{"compound": "Au₅Ag₆Sb", "space_group": "Immm", "method": "r2SCAN", "imaginary dielectric function ε2 (interband only) at 0.5 eV": 136, "imaginary dielectric function ε2 (interband only) at 0.75 eV": 75, "imaginary dielectric function ε2 (interband only) at 1 eV": 42, "imaginary dielectric function ε2 (interband only) at 1.25 eV": 24, "imaginary dielectric function ε2 (interband only) at 1.5 eV": 19, "imaginary dielectric function ε2 (interband only) at 2 eV": 12}
{"compound": "Au₄RuSc₅", "space_group": "P4/mmm", "method": "r2SCAN", "imaginary dielectric function ε2 (interband only) at 0.5 eV": 51, "imaginary dielectric function ε2 (interband only) at 0.75 eV": 19, "imaginary dielectric function ε2 (interband only) at 1 eV": 14, "imaginary dielectric function ε2 (interband only) at 1.25 eV": 17, "imaginary dielectric function ε2 (interband only) at 1.5 eV": 9.8, "imaginary dielectric function ε2 (interband only) at 2 eV": 8.7}